First-principles data

* intermetallic V2MnRu3(101) surface (space group #123), film thickness 11.3 Å: PBEsol (remark: not the ground state) γ_surf 3.0 J/m²
* intermetallic Rh3Cu4(110) surface (space group #139), film thickness 7.5 Å: PET-OMat-S (machine-learned potential) γ_surf 1.9 J/m²
* Ti4Zr2C5 (space group C2/m), Nb substituting for Zr, 1 in 6: optB88-vdW (remark: doubtful: it includes the strain energy of another functional's geometry) substitution energy 0.8 eV
* intermetallic LiPd2 (space group #227), neutral vacant Li site, 24-atom supercell: LDA DOS within ~0.4 eV of EF 0.543 states/eV per atom
* BaZnGa (space group Pnma), neutral Ga-on-Zn antisite, 24-atom cell, from the pure elements: SevenNet-l3i5 (machine-learned potential) ΔEf -0.3 eV
* intermetallic Ag5Al3(11-20) surface (space group #160), film thickness 4.4 Å: HISS (remark: doubtful: the cells may differ in a second way, such as a distortion that only some of them made, so their differences needn't come from the stated change) work function 4.4 eV
* TiTaNbMo6 (space group P312): SevenNet-0 (machine-learned potential) volume per atom 16 Å³ per atom
* Ta3IrRu3Al (space group I4mm): PET-OMat-S (machine-learned potential) volume per atom 15 Å³ per atom